DFT results

formula & symmetry & case & theory & energy in RPBE above the mixture of its competing phases [meV per atom] \\
\hline
GaCoCr2 & P-3m1, No. 164 & compare: mixture & RPBE against the same mixture relaxed again & 33 \\